Calculated properties

monoclinic zirconium oxide (space group P21/c, monoclinic), chlorine–nitrogen complex (Cl_O–N_O), charge +3, spin 1/2, on the O site with 3 Zr at a mean 2.09 Å and the O site with 3 Zr at a mean 2.09 Å, about C1 symmetry, nucleus: Cl with 4 Zr at 2.45 to 2.97 Å and 3 O at 2.62 to 2.80 Å, part of the defect, 2.99 Å from the atom with the most spin; PBEsol on HSE06 geometries (remark: the isotropic part lacks core polarization; in a test radical the isotropic part was over 25% off the all-electron value); Fermi contact term for ³⁵Cl 4.37 MHz; A_aniso(³⁵Cl) (A∥ = A_iso + 2A_aniso) 1.50 MHz